{"formula": "ZrMnSi", "sg": "Pnma", "xc": "PBEsol", "enthalpy of formation [eV/atom]": -0.72}